Computed values

1. orthorhombic barium strontium oxide Ba3SrO4 (space group Cmmm, No. 65), p-type carriers: HSE06 with spin–orbit coupling thermopower at 300 K for a doping level of 1e+18 cm⁻³ 576 uV/K, thermopower at 300 K for a doping level of 1e+19 cm⁻³ 380 uV/K, thermopower at 300 K for a doping level of 1e+20 cm⁻³ 203 uV/K, thermopower at 300 K for a doping level of 1e+21 cm⁻³ 82 uV/K